DFT results

We ran r2SCAN+rVV10 on a surface Ti atom (bonded to 5 N, and to N of the adsorbate; level with the adsorbate-free surface's top heavy atom; one of 3 alike) beside intact adsorbed Hf(NEtMe)4 on clean TiN(100) (surface concentration Γ = 0.56 nm⁻²) and found that its shortest bond length Ti-N is 2.10 Å, its longest bond length Ti-N is 2.17 Å and its bond length Ti-N (to the adsorbate) is 2.38 Å.